DFT results

crystal, symmetry, case, method, remark, result
ZrTiSi4, Amm2, "(010) surface, 5.4 Å film", RPBE, -, density of states within about 0.2 eV of the Fermi level 0.751 states/eV per atom
monoclinic Al6InScN8, Cm, -, DFT (PBEsol), -, hole mass (harmonic mean over directions) 2.237 m_e; highest zone-centre vibration of the computed cell 806.4 cm⁻¹; energy of mixing from InAl3N4 and ScAl3N4 in the P3m1 structure -6.302 meV/atom
monoclinic CdMg7S4Te2Se2, Pm, -, PW91, doubtful: it includes the strain energy of another functional's geometry, energy of mixing from Cd4S2TeSe and Mg4S2TeSe in the Pm structure 5.048 meV/atom
monoclinic Ga3In3Se2Te4, Cm, "substitutional arsenic impurity at the tellurium site (As_Te) (site 2 of 4), 1 of 12 replaced", PBE+D3(BJ), -, substitution energy 1.0 eV